Calculated properties

oxygen interstitial defect in amorphous In-Ga-Zn oxide of metal composition In:Ga:Zn = 2:1:3, averaged across sites, E_F at the CBM, relative to half the O2 energy / DFT (r2SCAN) (remark: a learned potential made the glass; not checked against measurements, and a related check on crystals missed) / formation energy at charge 0 0.64 eV / formation energy at charge -2 -0.56 eV
Mo/N-terminated β-Mo2N(001) with adsorbed MoO / rev-vdW-DF2 (remark: this method missed its lab check) / E_form (ref. Mo(s), H2O(g), H2(g)) 0.34 eV
Cl_O defect in a-In-Ga-Zn-O with a cation ratio of In:Ga:Zn = 1:4:1, relative to half a molecule each of Cl2 and O2, electron chemical potential at the CBM, O site with original nearest neighbours Ga at 1.83, 1.87 Å and In at 2.25 Å / DFT (r2SCAN) (remark: a learned potential made the glass; not checked against measurements; one site in one model) / formation energy at charge +1 1.68 eV / formation energy at charge -1 3.18 eV
Al/Ni-terminated NiAl(110) surface with adsorbed Al(CH3CH(CH2)CH3)3Cl / RPBE//rev-vdW-DF2 (remark: the same calculation in rev-vdW-DF2 missed its lab check) / formation energy ΔE_f with respect to solid aluminum and gaseous CH4, HCl and H2 9.63 eV
adsorbed CH2C on the Si-terminated (011) facet of IrSi (axes chosen so that b < a < c) / optB88-vdW//rev-vdW-DF2 (remark: the same calculation in rev-vdW-DF2 missed its lab check) / formation energy relative to CH4(g) and H2(g) 2.50 eV
F on O's site in amorphous In-Zn oxide (In:Zn = 1:2), at an O site originally bonded to Zn at 1.93 Å, Zn at 2.07 Å, Zn at 2.07 Å, Zn at 2.15 Å, Zn at 2.16 Å, Fermi level at the conduction band minimum, against ½F2 and ½O2 / hybrid DFT (HSE06) (remark: a learned potential made the glass; not checked against measurements; one site in one model) / formation energy at charge +1 -1.10 eV
TiCl2 on the Si/Ti-terminated C54 TiSi2(131) surface (a < b < c setting) / optB88-vdW//rev-vdW-DF2 (remark: the same calculation in rev-vdW-DF2 missed its lab check) / E_form (ref. Ti(s), HCl(g), H2(g)) -5.39 eV
atomic H adsorbed on Al-terminated θ-CuAl2(001) precovered with 10.9 F per nm², supercell area of 1.46 nm² / RPBE//rev-vdW-DF2 (remark: the same calculation in rev-vdW-DF2 missed its lab check on clean surfaces; the surface itself rearranges; the layer has a lower arrangement that the search missed; the search may have missed a lower arrangement of the layer; may include a further rebuilding of the surface) / E_form (ref. H2(g)) -0.05 eV / change in E_ads with respect to the pristine surface (positive = less strongly bound) -0.01 eV
Mo(C6H6)(CO)2* on Mo(110) / optB88-vdW//rev-vdW-DF2 (remark: the same calculation in rev-vdW-DF2 missed its lab check) / formation energy ΔE_f with respect to solid molybdenum and gaseous CH4, H2O and H2 5.85 eV
Ta(NH2)I3 on N-terminated ε-TaN(10-11) / rev-vdW-DF2 (remark: this method missed its lab check; some starts fell apart, so it may be short-lived) / formation energy ΔE_f with respect to solid tantalum and gaseous HI, NH3 and H2 -7.55 eV
an O vacancy near the interface of amorphous Al2O3 on bixbyite In2O3(001), 7.3 Å into the bixbyite In2O3 from interface 1, at a site bonded to 4 In, Fermi level at the VBM of bixbyite In2O3, against O2 molecules / hybrid DFT (HSE06) (remark: one site in one model; not converged with the cell's size; not checked against measurements) / formation energy of the defect with charge q = +2 -1.40 eV
atomic H on Cp-precovered Rh(111) (1.3 Cp/nm²), supercell area of 1.57 nm² / rev-vdW-DF2 (remark: this method missed its lab check on clean surfaces) / E_form (ref. H2(g)) -0.52 eV
V_O near the a-SiO2/a-InGaZnO4 interface, model 2, distance to interface 2 = 0.5 Å, in a-InGaZnO4, neighbors 2 × In, 1 × Si, E_F − E_VBM(a-InGaZnO4) = 0, μ from the O2 molecule / DFT (r2SCAN) (remark: one site in one model; not checked against measurements) / formation energy of the defect with charge q = +1 3.99 eV / formation energy of the defect with charge q = 0 5.10 eV
cyclo[C(C(CH)(CH3))CHCHC(CH3)CHCH] adsorbed on Ru(10-11) / rev-vdW-DF2 (remark: this method missed its lab check) / formation energy relative to CH4(g) and H2(g) 6.24 eV
SiCl adsorbed on Ni(111) / RPBE//rev-vdW-DF2 (remark: the same calculation in rev-vdW-DF2 missed its lab check) / E_form (ref. SiH4(g), HCl(g), H2(g)) -1.66 eV
one absorbed water molecule (undissociated or split into a hydroxyl pair) in an amorphous oxide with cation ratio In:Ga:Zn = 2:1:2, at a site beside a void where it rests at charge 0 as two hydroxyls, with O bonded to Ga at 2.10 Å, Zn at 2.19 Å, In at 2.28 Å, and O bonded to Ga at 1.92 Å, Zn at 2.20 Å, In at 2.22 Å, Fermi level at the conduction band minimum, against water vapour / HISS (remark: a learned potential made the glass; not checked against measurements, and a related check on crystals missed; without dispersion; one site in one model) / formation energy at charge 0 -0.26 eV
Cl on O's site in amorphous In-Ga oxide (In:Ga = 3:1), at an O site originally bonded to Ga at 1.89 Å, Ga at 1.98 Å, In at 2.15 Å, In at 2.45 Å, Fermi level at the conduction band minimum, against ½Cl2 and ½O2 / hybrid DFT (HSE06) (remark: a learned potential made the glass; not checked against measurements; one site in one model; the ion has left its site, so it's more like an interstitial near a neutral vacancy; includes a lasting rearrangement of the glass) / formation energy at charge -1 5.31 eV
self-trapped holes (a peroxide at charge +2) in amorphous In-Ga oxide (In:Ga = 1:5), on atoms within a few Å of an O site at the top of the valence band, originally bonded to Ga at 1.82 Å, Ga at 2.07 Å, In at 2.08 Å, Fermi level at the conduction band minimum, against the perfect film / HSE06 (relaxed in HSE06) (remark: a learned potential made the glass; not checked against measurements, and a related check on crystals missed; one site in one model; a lower form of another sort isn't counted) / formation energy at charge +1 2.45 eV
adsorbed MoBr2 on Si-terminated Mo5Si3(110) / optB88-vdW//rev-vdW-DF2 (remark: the same calculation in rev-vdW-DF2 missed its lab check) / E_form (ref. Mo(s), HBr(g), H2(g)) -3.04 eV
an O vacancy near the interface of SiO2 on Si(110), 3.5 Å into the amorphous SiO2 from interface 1, at a site bonded to 2 Si, Fermi level at the VBM of Si, against O2 molecules / hybrid DFT (HSE06) (remark: one site in one model; not converged with the cell's size; not checked against measurements) / formation energy of the defect with charge q = +2 8.05 eV
oxygen interstitial defect in amorphous In-Ga-Zn oxide of metal composition In:Ga:Zn = 10:1:1, site that forms a peroxide in charge state 0, with one O bonded to Zn at 2.10 Å and In at 2.28 Å and the other to In at 2.18, 2.19 and 2.37 Å, E_F at the CBM, relative to ½O2 / hybrid DFT (HSE06) (remark: a learned potential made the glass; not checked against measurements, and a related check on crystals missed; one site in one model; includes a lasting rearrangement of the glass) / formation energy at charge -2 0.15 eV
SiH3SiH2SiH2 surface species on the mixed Ni–Si termination of NiSi(111) with cyclopentadienyl (Cp) preadsorbed at an areal density of 1.9 nm⁻², supercell area of 1.54 nm² / r²SCAN+rVV10//rev-vdW-DF2 (remark: the same calculation in rev-vdW-DF2 missed its lab check on clean surfaces) / formation energy relative to SiH4(g) and H2(g) -1.18 eV
W((CH3)3CN)2(CH3NCH2)(N(CH3)2) adsorbed on Si-terminated tetragonal WSi2(112) / r²SCAN+rVV10//rev-vdW-DF2 (remark: the same calculation in rev-vdW-DF2 missed its lab check) / formation energy ΔE_f with respect to solid tungsten and gaseous CH4, NH3 and H2 8.56 eV
O_i in a-InGaZnO4, at a site where it rests at charge 0 as a peroxide ion, with O bonded to Ga at 1.88 Å, Zn at 1.98 Å, and O bonded to Zn at 2.02 Å, In at 2.45 Å, Fermi level at the conduction band minimum, against ½O2 / hybrid DFT (HSE06) (remark: a learned potential made the glass; not checked against measurements, and a related check on crystals missed; one site in one model; includes a lasting rearrangement of the glass) / formation energy at charge -2 -1.44 eV